Computed values

Within DFT-r2SCAN, NbZnGa2 [P4/mmm, No. 123] is found to have a formation energy of -0.24 eV/atom.